Computed values

FeMnCr2P4 (space group Cc) | r²SCAN | largest atomic magnetic moment 2.05 μB | saturation magnetization 0.80 T | spin polarization ratio at the Fermi energy (absolute value) 31 % | energy gain of the FM state over the most stable alternative spin configuration 30.2 meV per magnetic atom
K2C2O5 (space group C2) | an optimally tuned hybrid (PBE-based) | calculated energy difference ΔEg between the smallest direct and fundamental band gaps using the optimally tuned (OT) hybrid 0.00 eV | tuned short-range Fock exchange fraction α 38.8 % | second central moment of the Wannier function used in the tuning procedure 2.03 Å²